PBEsol gives Zr2NiZnAl2 in C2/m (-1% biaxial strain in the (001) plane) a unit cell dimension a of 9.797 angstrom, a lattice parameter b of 3.770 angstrom, a lattice parameter c of 5.298 angstrom, a crystallographic density D_x of 6.120 g/cm³, an average nearest-neighbor distance of 2.544 angstrom and a shortest Zr nearest-neighbour distance of 2.791 angstrom.

PET-OMAD-S+D3(BJ) (machine-learned potential) gives ordered CdSe₀.₄Te₀.₆ in I4̄m2 (remark: without LO-TO splitting) a highest-frequency Γ mode without LO–TO splitting of 187 cm-1.

PBE predicts that AlIrRuTi in P4mm (under uniaxial strain of +1.5% in the [001] direction) has an E_strain of 3.240 meV atom⁻¹ and a uniaxial stress (tension positive) of 4.962 GPa.

PBE predicts that rocksalt hafnium monocarbide in Fm3̄m ((001) biaxial strain, ε = -1.6%) (remark: without LO-TO splitting) has a highest-frequency Γ mode without LO–TO splitting of 473 cm-1.

PBE predicts that Al₃As₂Sb in Imm2 has an electron band mass of 0.33 m₀.

PET-OMAD-S (machine-learned potential) gives ZrCu₂P₂ in P3̄m1 (under uniaxial strain of +2.4% in the [0001] direction) an atomic volume of 15.2 Å^3/atom.

MACE-MPA-0 (machine-learned potential) predicts that WHfN₂ in P3̄m1 has a single-crystal elastic constant C44 of 120.9 GPa, an isotropic Poisson ratio (VRH) of 0.312, a polycrystalline longitudinal elastic wave velocity v_l of 5.211 km s⁻¹, a speed of sound (shear waves, polycrystal) of 2.722 km s⁻¹ and a Debye temperature from elastic constants of 407.1 K.

PBE gives InCoRuTa in P4mm a density of states N(E) averaged over approximately E_F ± 0.2 eV of 0.724 states/eV per atom, an average Fermi velocity of 1.958 10⁵ m/s, a spin polarization near the Fermi level of 5.89 %, a Drude plasma energy ħω_p averaged over directions of 2.769 eV, an in-plane Drude plasma frequency of 3.055 eV and an orientation-averaged ρλ product of 18.38 10⁻¹⁶ Ω m².

r²SCAN gives rutile TiO2 in P42/mnm (-0.75% biaxial strain in the (001) plane) an E_strain of 1.623 meV atom⁻¹ and an average in-plane normal stress (+ tensile, − compressive) of -2.956 GPa.

GFN1-xTB (tight binding) predicts that ordered In₀.₂Ga₀.₄Al₀.₄As in I4̄m2 has an atomic volume of 23.4 Å^3/atom.

WC predicts that HfZr2GeO8 in Cm has a formation energy from the elements of -3.04 eV/atom.

PET-MAD-S 1.6 (machine-learned potential) predicts that GeSiCSn in Cm has an atomic volume of 18.3 Å^3/atom.